crystal; case; theory; length of the shortest bond between central Sc and ligand N [angstrom]; longest center-to-ligand Sc–N distance [angstrom]; N-Sc-N bond angle (min.) [°]; largest nitrogen–scandium–nitrogen bond angle [°]
gaseous Sc(NH2)(NEtMe)2; name: amidobis(ethylmethylamido)scandium; ωB97X-D3(BJ); 1.994; 2.012; 117; 123